Calculated properties

We ran r2SCAN+rVV10 on one Ar atom in amorphous SiO2 of ordinary density, built by bond switching (at one cell's bottleneck, in a ring of 7 Si and 7 O atoms, centred 2.33 Å from the nearest atom of the undisturbed glass, closest contact Ar to O 2.62 Å) (remark: the glass is a bond-switching model) and found that its length of the hop over the barrier is 4.4 Å, its largest net move of an atom of the glass in the hop over the barrier is 0.4 Å, its barrier of that single hop from its shallower side (at coarser settings) is 0.52 eV and its barrier of that single hop from its deeper side (at coarser settings) is 0.61 eV.
We ran DFT (r2SCAN) on an O atom (bonded to 2 In and 1 Ga; 3.85 Å from the defect) at interstitial H (charge +1; as a hydroxyl; nearest metals In at 2.5 Å, In at 2.6 Å, In at 2.8 Å, In at 2.9 Å and In at 2.9 Å) in amorphous indium gallium oxide with an atomic In:Ga ratio of 3:1 (remark: not checked against measurements; a learned potential made the glass; without the cell's charged background, about 0.2 eV higher per unit of positive charge; with the core hole its sign may differ) and found that its initial-state O 1s binding-energy shift (relative to its element's mean in the defect-free film) is -0.54 eV and its initial-state O 1s binding-energy shift (relative to the same atom without the defect) is 0.14 eV.
We ran r2SCAN+rVV10 with spin–orbit coupling on P_Se in free-standing monolayer 2H-WSe2 (remark: a carrier spreads over the cell; such values missed their lab check) and found that its transition level above valence band (0/-1) is 0.25 eV, its transition level below conduction band (0/-1) is 1.16 eV and its transition level relative to the vacuum level (0/-1) is -4.84 eV.
When isolated In atom on defective free-standing ML 1T-PtSe2 (one V_Se, upper Se sublayer) (at the site where it settles coming from above) is calculated with r2SCAN+rVV10 (remark: this method missed its lab check), the height above the sheet's mid-plane is 2.20 Å.